DFT results

crystal, space group, case, functional, remark, formation energy [eV per atom]
Ba2ScAuS6, Fm-3m, -, DFT (PBEsol), -, -1.15
TaTi2Mo3, I4/mmm, -, DFT (PBEsol), -, -0.09
monoclinic PbHg₃TeSe₃, "Cm, No. 8", -, r2SCAN meta-GGA, doubtful: it includes the strain energy of another functional's geometry, -0.26
La2RuGa10, I4/mmm, -, DFT (PBEsol), -, -0.49
Lu4ScCd5, P4/mmm, -, DFT (PBEsol), -, -0.31
cubic yttrium gallium nitride (Y₆Ga₂N), "Fm3̄m, No. 225", -, r2SCAN meta-GGA, -, -0.71
tetragonal Mg-Rh-Zn compound Mg₅RhZn, "P4/mmm, No. 123", -, DFT-LDA, -, -0.16
monoclinic Hg₃SeTe₂, "C2, No. 5", -, HSE06 hybrid DFT, doubtful: it includes the strain energy of another functional's geometry, -0.20
orthorhombic Au-Ag-Ga compound Au₄AgGa, "Cmmm, No. 65", -, optB88-vdW, doubtful: it includes the strain energy of another functional's geometry, -0.05
monoclinic Ir-Pt-Ni compound Ir₄PtNi, "Pm, No. 6", -, HSE06 hybrid DFT, doubtful: it includes the strain energy of another functional's geometry, 0.07
rhombohedral scandium indium tin selenide (Sc₃In₃SnSe₈), "R3̄m, No. 166", -, BEEF-vdW, -, -1.03
Sc5Fe4Pd, P4/mmm, -, BEEF-vdW, doubtful: it includes the strain energy of another functional's geometry, -0.21
CaAgSe2, P4/mmm, -, RPA@r²SCAN, -, -1.04
monoclinic GeSi₅C₂, "Pm, No. 6", -, HSE06 hybrid DFT, doubtful: it includes the strain energy of another functional's geometry, 0.38
CoPtNiSi3, Pmm2, -, TPSS, doubtful: it includes the strain energy of another functional's geometry, -0.31
MgGa2Se4, R3m, -, DFT (PBEsol), -, -0.65
monoclinic Be₂Ge₂P₃Sb, "C2, No. 5", -, r2SCAN meta-GGA, -, -0.20
orthorhombic strontium lanthanum telluride (SrLa₃Te₄), "Cmmm, No. 65", -, PET-MAD-S 1.6 (machine-learned potential), -, -1.85
trigonal barium strontium scandium oxide (BaSrSc₄O₈), "P3̄1m, No. 162", -, MACE-MPA-0 (machine-learned potential), -, -3.35
rhombohedral cadmium mercury telluride (Cd₅Hg₂Te₇), "R3m, No. 160", -, MACE-MPA-0 (machine-learned potential), -, -0.41
Ba2TeSe2, I4/mmm, -, r2SCAN meta-GGA, -, -1.87
tetragonal Ti-Ni-In-Ga compound Ti₂Ni₄InGa, "P4/mmm, No. 123", -, MS1, -, -0.34
orthorhombic Cr-Pd-Cu compound CrPd₂Cu, "Fmmm, No. 69", -, r2SCAN meta-GGA, -, -0.14
VNiSb, P63/mmc, -, rMS-RPBEl, doubtful: it includes the strain energy of another functional's geometry, -0.18
rhombohedral Ni₂TeSe₃, "R3̄m, No. 166", -, rev-vdW-DF2, -, -0.25
orthorhombic Pt-Ni-Ti-Al compound Pt₂Ni₃TiAl₆, "Amm2, No. 38", -, DFT-LDA, doubtful: it includes the strain energy of another functional's geometry, -0.71
orthorhombic tin germanide (SnGe₁₁), "C222, No. 21", -, MS-PBEl, doubtful: it includes the strain energy of another functional's geometry, 0.02
orthorhombic Mn-Co-Ni compound Mn₃Co₃Ni₂, "Immm, No. 71", -, r2SCAN meta-GGA, doubtful, -0.11
orthorhombic potassium thallium indium fluoride (KTlInF₇), "Immm, No. 71", "Imm2 configuration, 100% heteroatomic pairs", DFT (PBEsol), -, -2.32
monoclinic Sn₆S₂OTe₃, "C2/m, No. 12", -, HSE06 hybrid DFT, doubtful: it includes the strain energy of another functional's geometry, -0.28
monoclinic magnesium tin bromide (MgSn₂Br₆), "C2/m, No. 12", -, rev-vdW-DF2, -, -1.27
orthorhombic cobalt zinc tin germanide (Co₂Zn₂SnGe), "Amm2, No. 38", -, r2SCAN meta-GGA, -, 0.02